## VNbB2 (No. 38)
RPA@r2SCAN results
formation enthalpy: -0.80 eV atom⁻¹

## SnHfSSe3 (No. 156)
r2SCAN+D3(BJ) results
formation enthalpy: -1.03 eV atom⁻¹

## Al6Ga2Ni (No. 189)
PET-OMat-S (machine-learned potential) results
formation enthalpy: -0.17 eV atom⁻¹

## VGaF3 (Pm-3m)
DFT-r2SCAN results
formation enthalpy: -2.41 eV atom⁻¹

## Cs2KMoCl6 (Fm-3m)
DFT-HSE06 results
formation enthalpy: -1.79 eV atom⁻¹

## NbVGe4 (No. 12)
r2SCAN+SOC results
formation enthalpy: -0.15 eV atom⁻¹

## Rb2TeO2F4 (No. 87)
MS-PBEl results
formation enthalpy: -2.03 eV atom⁻¹

## BeMgSbH (No. 156)
DFT-PBEsol results
formation enthalpy: -0.08 eV atom⁻¹